First-principles data

* clean W(110) surface, reaction C4H11O3Si* + H2 → Si(nBu)(OH)3 + H* at a full inhibitor layer of butyltrihydroxysilane (bound by Si(nBu)(OH)3 → SiC4H11O3* + ½ H2; 5.4 per nm²), cell footprint 1.48 nm², gas pressure set to 10 Pa: transition-state theory on r2SCAN+rVV10 (remark: this method missed its lab check on layers' densities and losses; may be too slow, as its settled product isn't used) Arrhenius activation energy for product desorption into the gas phase at 250 °C 1.49 eV, log10 of the frequency factor for desorption of the gaseous product in s⁻¹ at 250 °C 22.4, 250 °C desorption rate constant of the gaseous product, as log10(k/s⁻¹) 8.0
* a-HfO2 with a surface OH coverage of 6.7 per nm², reaction Hf(NMe2)4 → HfC8H24N4(H)* (in which the surface's O-H bond parts, with what it took from the surface in brackets; Hf(NMe2)4 = tetrakis(dimethylamido)hafnium) at a full inhibitor layer of FC6H4NH2 (bound by FC6H4NH2 + OH* → C6H5NF* + H2O; 3.3 per nm²), less one molecule per cell,, 1.19 nm² surface unit cell: ωB97M-V//r2SCAN+rVV10 (remark: not checked against measurements; one patch of a glass that a learned potential made) reaction energy to the adsorbed products, relative to the separated reactants -1.66 eV
* bare TiN(100), RuO4 adsorbed on a full inhibitor layer of methanesulfonic acid (bound by MeSO3H → CH3SO3* + ½ H2; 5.6 per nm²), less one molecule per cell,, 1.78 nm² cell, gas at 10 Pa: transition-state theory on optB88-vdW//r2SCAN+rVV10 (remark: not checked against measurements; with estimated vibrations) base-10 logarithm of the equilibrium fractional coverage of the intact adsorbate at 250 °C, without reactions 0.0
* amorphous SiO2 with 4.1 OH per nm², reaction O-H* + SiH2I2 → O-SiHI2* + H2 at a full inhibitor layer of (dimethylamino)trimethylsilane (bound by SiMe3(NMe2) + H* → SiC3H9* + C2H7N; 2.8 per nm²), 1.45 nm² cell: optB88-vdW//r2SCAN+rVV10 (remark: not checked against measurements; one patch of a glass that a learned potential made; the slab has a lower form) TS energy relative to separated reactants 1.77 eV, activation energy from the adsorbed state 2.34 eV, change in transition-state energy on inhibition, inhibited minus uninhibited, most favourable site on each surface 1.23 eV, reaction energy to the adsorbed products, relative to the separated reactants -0.53 eV, reaction energy from the separated reactants to the separated products -0.53 eV